Task: estimate the RPBE on r2SCAN geometries result for platinum in place of an copper atom in amorphous Cu$_{50}$Zr$_{50}$ (sample mean, one value per site) (remark: not checked against measurements; a learned potential made the glass; some hops end in hardly any well; sites were chosen for an easy hop of the host's atom).
Answer: barrier to hop into a neighbouring Cu vacancy 0.98 eV